{"formula": "an isolated pair of neutral Se and Nb atoms", "case": "lowest electronic state found, relative to the separate atoms", "xc": "scalar-relativistic LDA", "remark": "not checked against measurements", "pair interaction energy at an interatomic distance of 1.3 Å [eV]": 43.56, "pair interaction energy at an interatomic distance of 1.4 Å [eV]": 26.31, "pair interaction energy at an interatomic distance of 1.5 Å [eV]": 14.66, "pair interaction energy at an interatomic distance of 1.6 Å [eV]": 6.857, "pair interaction energy at an interatomic distance of 1.8 Å [eV]": -1.722, "pair interaction energy at an interatomic distance of 2 Å [eV]": -5.127}
{"formula": "gas-phase abstraction Pt(acac)2 + OH → Pt(CH3C(O)CHC(CH2)O)(acac) + H2O", "case": "acac: acetylacetonate", "xc": "ωB97M-V//ωB97X-D3(BJ)", "remark": "this method missed its lab check on transition metals' reaction enthalpies", "ΔHr(T = 298 K) [kJ/mol]": -94.3, "reaction free energy ΔG at 100 °C and 1 bar [kJ/mol]": -99.6, "reaction free energy ΔG at 200 °C and 1 bar [kJ/mol]": -101.3, "reaction free energy ΔG at 300 °C and 1 bar [kJ/mol]": -103.2, "reaction free energy ΔG at 400 °C and 1 bar [kJ/mol]": -105.1}
{"formula": "elemental ruthenium", "sg": "No. 194", "case": "rhodium on a ruthenium site at an I1-type (0001) stacking fault", "xc": "DFT-r2SCAN", "remark": "not checked against measurements; the reference site may not be converged", "ΔE_seg (site adjacent to the fault plane, nearest position, negative = segregation favored) [eV]": -0.119}
{"formula": "amorphous Al2O3 with 7.2 OH per nm²", "case": "reaction Mo(CO)6 → Mo(CO)5* + CO at a full inhibitor layer of ethanethiol (bound by EtSH + OH* → C2H5S* + H2O; 4.5 per nm²), 1.11 nm² cell, gas at 10 Pa", "xc": "transition-state theory on rev-vdW-DF2//r2SCAN+rVV10", "remark": "not checked against measurements; from a constrained structure, not a true saddle; one patch of a glass that a learned potential made; the slab has a lower form; with estimated vibrations", "common logarithm of the forward reaction rate coefficient (per second, from the adsorbed state) at 250 °C": -14.7}
{"formula": "interstitial H in amorphous InGaZnO4 (cooled at 270 K/ps)", "case": "168-atom sample no. 8", "xc": "HSE06 + transition-state theory with r2SCAN prefactors", "remark": "a learned potential made the glass; the activation energy is too high, to judge by measurements", "Ea(D) of the defect (q = +1, 100–400 °C) [eV]": 1.08, "log10 of the pre-exponential factor of the diffusion coefficient in cm²/s, q = +1, from 100 to 400 °C": -1.8}
{"formula": "α-cristobalite SiO2(101) with 4.9 single silanols per nm²", "case": "reaction O-HfCl3* + N2H4 → O-HfCl2(NHNH2)* + HCl (co-reactant's ligand exchange; following O-H* + HfCl4 → O-HfCl3* + HCl; the grafted Hf is bonded to one O and one OH of the surface), 1.63 nm² cell", "xc": "r2SCAN+rVV10", "remark": "this method missed its lab check on barriers; the saddle may be that of another motion", "Ea (relative to the adsorbed state) [eV]": 1.67, "saddle-point energy relative to the separated reactants [eV]": 0.21, "reverse activation energy from the adsorbed products [eV]": 0.01, "effective energy barrier including the desorption step (largest climb from any state to any later state) [eV]": 2.00}
{"formula": "splitting of the germanium–oxygen bond in GeH3-OH by an F⁻ ion in water", "case": "3 additional explicit water molecules, 1 M etchant, associative mechanism", "xc": "LC-ωPBE-D3(BJ)/SMD//B3LYP-D4", "remark": "this method missed its lab check; rough, as its top isn't a saddle", "Δ‡G at 25 °C (greatest increase from the reactants or any preceding local minimum) [kJ/mol]": 87.5, "log10 of the Eyring rate constant per bond (s⁻¹) at 25 °C and 1 M etchant": -2.5}
{"formula": "molybdenum film growth reaction Mo(CH2CHCH2)4(g) + 12 H2O(g) → Mo(s) + 12 CO(g) + 22 H2(g)", "xc": "CCSD(T) with measured sublimation enthalpies", "reaction enthalpy at 298 K [eV]": 12.96}
{"formula": "clean silicon (001) surface with a 2×1 reconstruction", "case": "reaction SiH3CH3(g) → SiH2CH3* + H* (dissociative adsorption) at the two atoms of one dimer (bare Si and bare Si), 2.36 nm² supercell", "xc": "r2SCAN+rVV10", "Si–Si distance for the bond formed in the reaction, in the product [Å]": 2.34, "r(H-Si), bond formed, in the product geometry [Å]": 1.49}
{"formula": "Ni5Al3", "sg": "No. 65", "case": "migration of a lattice Al atom into a neighboring V_Al site, 3.31 Å hop between equivalent Al 4j sites, jump vector (0.5, 0.06, 0) in fractional coordinates, a < b", "xc": "RPBE", "remark": "not checked against measurements", "saddle-point energy relative to the initial state [eV]": 2.42}
{"formula": "GaMe3 adsorbed on hydroxylated wurtzite ZnO(10-10), with 3.0 terminal OH, 3.0 bridging OH and 3.0 H2O per nm²", "case": "molecular adsorbate, areal density 0.75 nm⁻²", "xc": "r2SCAN+rVV10", "remark": "not checked against measurements; a bond of the surface opens", "ΔE_ads (negative means binding) [eV]": -1.07}
{"formula": "hydrogenated amorphous carbon (a-C:H) with 36% H (modelled as C96H54)", "case": "one CH4 molecule, at one cell's bottleneck, centred 1.65 Å from the nearest atom of the undisturbed glass, closest contact H to H 1.74 Å", "xc": "transition-state theory on r2SCAN+rVV10", "remark": "not checked against measurements; the glass is a bond-switching model; uncertain by an order of magnitude or more; a real film may be far more permeable", "log₁₀[P/(mol m⁻¹ s⁻¹ Pa⁻¹)] (that cell, dilute gas, 25 °C)": -53.4, "log₁₀[P/(mol m⁻¹ s⁻¹ Pa⁻¹)] (that cell, dilute gas, 200 °C)": -39.4, "log₁₀[P/(mol m⁻¹ s⁻¹ Pa⁻¹)] (that cell, dilute gas, 400 °C)": -32.2}
{"formula": "otherwise clean GaN(11-20)", "case": "reaction H2(g) + C2H5* → H* + C2H6(g) (exchange with a surface group; the molecule's H atom bonds to the surface group's C atom, and the rest of the molecule stays on the surface) at a surface Ga atom, a neighbouring N bears H, 1.14 nm² cell", "xc": "r2SCAN+rVV10", "zero-point vibrational energy (ZPVE) correction to the barrier height, measured from the adsorbed state [eV]": -0.01, "ZPE(TS) − ZPE(separated reactants) [eV]": 0.08, "change in zero-point energy on adsorption, before reaction [eV]": 0.09, "change in the reaction energy on including ZPE, for separated reactants going to separated products [eV]": 0.19}
{"formula": "Ba-doped m-ZrO2 (P21/c), 6.25 cat% Ba, with 3.12% compensating O vacancies", "case": "epitaxially strained to the (001) plane of the polar phase at +2% biaxial strain, in its own lowest-energy orientation, single Zr30Ba2O62 SQS", "xc": "r2SCAN+rVV10", "volume per cation [Å^3]": 35.68, "in-plane film stress, averaged over the two in-plane directions (tensile > 0) [GPa]": -1.6}
{"formula": "carborundum", "sg": "No. 186", "case": "4H structure, tensile strain applied along [2-1-10], other strain components free to relax", "xc": "DFT-PBEsol", "σ_true at 1% tensile strain [GPa]": 4.54, "σ_true at 2.5% tensile strain [GPa]": 10.9, "σ_true at 5% tensile strain [GPa]": 20.5, "σ_true at 7.5% tensile strain [GPa]": 28.7, "σ_true at 10% tensile strain [GPa]": 35.8, "σ_true at 12.5% tensile strain [GPa]": 41.6}
{"formula": "the gas-phase ion-pair formation e⁻ + CuH → Cu⁺ + H⁻ + e⁻", "xc": "CCSD(T)//ωB97X-D3(BJ)", "remark": "not checked against measurements", "thermochemical threshold at 0 K [eV]": 9.76}